WTi3C4 (R-3m), +2% biaxial strain in the (0001) plane, other dimensions held; GGA-PBEsol; mean distance to the nearest neighbour: 2.175 Å; shortest distance from C to its first shell of neighbours: 2.171 Å; longest distance from C to its first shell of neighbours: 2.194 Å
Bi2Se2Te, two-dimensional structure, under an in-plane biaxial strain of +1%; GGA-PBE; mean distance to the nearest neighbour: 2.974 Å; height between the outermost atoms: 7.228 Å; shortest distance from Te to its first shell of neighbours: 3.270 Å; longest distance from Te to its first shell of neighbours: 3.270 Å
rhombohedral Sc2GaLaO6 (R3, #146), -3.6% equibiaxial strain in (10-10), other strain components zero; GGA-PBE; mean distance to the nearest neighbour: 2.017 Å; shortest distance from Sc to its first shell of neighbours: 2.014 Å; longest distance from Sc to its first shell of neighbours: 2.199 Å
AlBiMnTe4, two-dimensional structure; GGA-PBE; mean distance to the nearest neighbour: 2.886 Å; height between the outermost atoms: 10.57 Å; lattice constant a: 4.164 Å; mean distance from the Al site to its 6 nearest neighbours: 2.918 Å
Co3NiTe4 (P2/m), on the lattice of Co3PdTe4; GGA-PBE; mean distance to the nearest neighbour: 2.649 Å; mean distance from the Ni site to its 8 nearest neighbours: 2.712 Å
CrGeTe3, sheet, on the lattice of CrSiTe3; GGA-PBEsol; mean distance to the nearest neighbour: 2.576 Å; height between the outermost atoms: 3.439 Å; mean distance from the Ge site to its 4 nearest neighbours: 2.540 Å
hexagonal ordered TiTe0.25S0.75 (P-6m2, #187), +1.5% shear, axes [1-100] and [11-20]; r²SCAN; mean distance to the nearest neighbour: 2.516 Å; shortest distance from Ti to its first shell of neighbours: 2.469 Å; longest distance from Ti to its first shell of neighbours: 2.777 Å
WCSe, two-dimensional structure, under an in-plane biaxial strain of +0.75%; GGA-PBEsol; mean distance to the nearest neighbour: 2.025 Å; height between the outermost atoms: 4.000 Å; shortest distance from C to its first shell of neighbours: 2.014 Å; longest distance from C to its first shell of neighbours: 2.097 Å
orthorhombic Pt3Pd3Si2 (Pmmm, #47), lattice fixed to that of Pd3Ni3Si2; GGA-PBEsol; mean distance to the nearest neighbour: 2.570 Å; mean distance from the Pt site to its 12 nearest neighbours: 2.587 Å
monoclinic ordered Ge0.5Si0.5OS (C2, #5), +1.5% shear, axes [010] and [100]; GGA-PBEsol; mean distance to the nearest neighbour: 1.856 Å; shortest distance from Ge to its first shell of neighbours: 1.749 Å; longest distance from Ge to its first shell of neighbours: 2.234 Å
rhombohedral AlGa2ScO6 (R3, #146), lattice fixed to that of ScIn2AlO6; GGA-PBE; mean distance to the nearest neighbour: 2.009 Å; mean distance from the Ga site to its 6 nearest neighbours: 2.153 Å
hexagonal HgS (P6_3mc, #186), -1.5% equibiaxial strain in (10-10), other strain components zero; GGA-PBEsol; mean distance to the nearest neighbour: 2.521 Å; shortest distance from S to its first shell of neighbours: 2.521 Å; longest distance from S to its first shell of neighbours: 2.533 Å
CaCu5-type Ni5La, +1% equibiaxial strain in (0001), other strain components zero; GGA-PBEsol; mean distance to the nearest neighbour: 2.500 Å; shortest distance from La to its first shell of neighbours: 2.866 Å; longest distance from La to its first shell of neighbours: 3.162 Å
rhombohedral GaMn3Li2O8 (R-3m, #166), +0.75% shear, axes [11-20] and [0001]; r²SCAN; mean distance to the nearest neighbour: 1.922 Å; shortest distance from O to its first shell of neighbours: 1.912 Å; longest distance from O to its first shell of neighbours: 2.012 Å
Ba3AlAs3 (Cmce), +4.5% biaxial strain in the (001) plane, other dimensions held; GGA-PBEsol; mean distance to the nearest neighbour: 2.899 Å; shortest distance from Al to its first shell of neighbours: 2.541 Å; longest distance from Al to its first shell of neighbours: 2.561 Å
monoclinic LaB3O6 (C2/c, #15), +2.4% equibiaxial strain in (001), other strain components zero; GGA-PBEsol; mean distance to the nearest neighbour: 1.495 Å; shortest distance from O to its first shell of neighbours: 1.346 Å; longest distance from O to its first shell of neighbours: 1.494 Å